DFT results

Calculations on Sr₂Cu₄GeP₃ [P4̄m2, tetragonal] with HSE06 yield a density of states within about 0.4 eV of the Fermi level of 0.237 states/eV per atom.
With r²SCAN, we obtain for Nb2VW9 [Immm] a mean distance from Nb to its 8 nearest neighbours of 2.759 Å.
With HSE06, we obtain for a neutral Ga-on-Ti antisite (Ga(Ti)) (next to 3 As, 3 Ga and 2 Ti) in Ti₁₀Ga₃As₃ [P6̄2m, hexagonal] (48-atom supercell) a density of states within about 0.4 eV of the Fermi level of 0.457 states/eV per atom.
With r²SCAN, we obtain for a Bi-on-Al substitution (next to 6 Al and 8 Ru) in Ru2Al3 [I4/mmm, #139] (1 in 15) a lattice constant a of 3.104 Å, a lattice constant c of 14.46 Å, a mean distance from the doped site to its 14 nearest neighbours of 2.878 Å and a change in volume per atom of 3.043 %.
With PBEsol, we obtain for the NbWB (001) surface [Cmcm, orthorhombic] (thickness t = 6.3 Å) a density of states within about 0.2 eV of the Fermi level of 0.543 states/eV per atom.
Calculations on the TiRh₅Ga₄ (110) surface [P4/mmm, tetragonal] (thickness t = 8.3 Å) with r²SCAN yield a surface energy of 1.58 J/m².
With HISS, we obtain for the Mg₂Cd₃S₄Te (112̄0) surface [R3m, rhombohedral] (thickness t = 6.3 Å) an ionization potential of 6.44 eV.
With r²SCAN, we obtain for the Ti₂TaMn (110) surface [P4/mmm, tetragonal] (thickness t = 8.4 Å) a mean distance to the nearest neighbour of 2.553 Å, a distance between the film's outermost nuclei of 6.211 Å and a shortest distance between two atoms of 2.465 Å.
With MS0, we obtain for the (100) surface of In4GaAs5 [I-4] (9.5 Å film) (remark: doubtful: it includes the strain energy of another functional's geometry) a surface energy of 0.81 J/m².
Calculations on a neutral Sn-on-Te antisite (Sn(Te)) (site 1 of 3) in Pb₅SnSe₃Te₃ [Cm, monoclinic] (36-atom supercell) with PBEsol yield a calculated gap between filled and empty levels of 0.000 eV.
Calculations on a neutral Ag-site vacancy (V(Ag)) in NaAg₂PS₄ [I4̄2m, tetragonal] (32-atom supercell) with HSE06 yield a calculated widest gap near the Fermi level of 2.808 eV and a calculated gap between filled and empty levels of 0.000 eV.
Calculations on the MgSnSi₂O₆ (001) surface [C2/c, monoclinic] (thickness t = 5.1 Å) with rev-vdW-DF2 yield an electron affinity of 2.65 eV.
Calculations on a Br-for-S substitution (Br(S)) (next to 1 Cu and 3 Sc) in YSc₄CuS₈ [R3m, rhombohedral] (substituted fraction x = 1/16) with HSE06 (remark: doubtful: it includes the strain energy of another functional's geometry) yield a substitution energy of 0.72 eV.
With PBEsol+SOC, we obtain for the (110) surface of PtNi4 [I4/m] (4.0 Å film) a work function of 4.57 eV.
Calculations on VMnRuZn [F4̄3m, cubic] with MACE-MPA-0 (machine-learned potential) yield a bulk modulus of 158 GPa.
Calculations on KBiSeTe [R3m, rhombohedral] with HSE06 yield a calculated band gap of 1.73 eV.
Calculations on an In-for-Zn substitution (In(Zn)) in ZnAl₃ [C2/m, monoclinic] (substituted fraction x = 1/9) with PBEsol yield a density of states within about 0.4 eV of the Fermi level of 0.376 states/eV per atom.
With MS0, we obtain for a neutral Ru-on-Al antisite (Ru(Al)) (site 2 of 2) in Ba₂RuAlO₆ [R3̄m, rhombohedral] (40-atom supercell) (remark: not the ground state) a net spin moment of the cell of 11 μB and a largest spin moment on one atom of 1.923 μB.
With PET-OMAD-S (machine-learned potential), we obtain for CaMg5La2 [I4/mmm] an elastic constant C44 of 31.04 GPa, a Poisson's ratio (Hill average) of 0.292, a longitudinal speed of sound in a polycrystal of 3.996 km/s, a transverse speed of sound in a polycrystal of 2.167 km/s and an elastic Debye temperature of 238.3 K.
With r2SCAN+SOC, we obtain for neutral C in an interstitial position (Cᵢ) in YbRhIn₅ [P4/mmm, tetragonal] (28-atom supercell) (remark: doubtful: the average over energy may be far from the value at the Fermi level itself, and can even change the other way) a density of states within about 0.4 eV of the Fermi level of 1.220 states/eV per atom.
Calculations on a Se-for-P substitution (Se(P)) (next to 4 Al) in InGaAl₂P₄ [P222₁, orthorhombic] (substituted fraction x = 1/16) with r²SCAN yield a substitution energy of 0.79 eV.
With PET-OMAD-S (machine-learned potential), we obtain for Zr₆GeSb₂ [P6̄2m, hexagonal] a lowest optical phonon at the zone centre (negative if imaginary) of 78.45 cm⁻¹.
With r²SCAN, we obtain for TaNb₂ [Cmmm, orthorhombic] a volume of 18.0 Å³ per atom.
Calculations on Cu₇In [Fm3̄m, cubic] with HSE03 yield a density of states within about 0.4 eV of the Fermi level of 0.196 states/eV per atom.
Calculations on the Sc₄ZrNi₅ (110) surface [P4/mmm, tetragonal] (thickness t = 6.6 Å) with r²SCAN yield a density of states within about 0.2 eV of the Fermi level of 0.676 states/eV per atom.
Calculations on a neutral Ti-site vacancy (V(Ti)) in TiMoAl₆ [P4/mmm, tetragonal] (32 atoms per supercell, pure elements as reference) with PBEsol yield a defect formation energy of 2.86 eV.
With r2SCAN+D3(BJ), we obtain for a vanadium-for-Sn substitution in HfZr₂SnSe₈ [P3̄m1, trigonal] (substituted fraction x = 1/4) a substitution energy of -0.43 eV.
Calculations on Cs2ZnSnSe4 [I-42m] with LDA yield a bulk modulus of 28 GPa.
With PBEsol, we obtain for the (10-10) surface of SrCu3Si2 [P63/mmc] (10.4 Å film) a surface energy of 1.40 J/m².
With BLYP, we obtain for the (110) surface of Sr2IrGe [Amm2] (9.5 Å film) a density of states within about 0.2 eV of the Fermi level of 0.578 states/eV per atom.
With r2SCAN+SOC, we obtain for LaYAsSb [R3m, rhombohedral] a calculated band gap of 0.00 eV.
Calculations on Pt₃Ir₂Co [Cmmm, orthorhombic] with LDA yield a net moment of 0.38 μB per atom.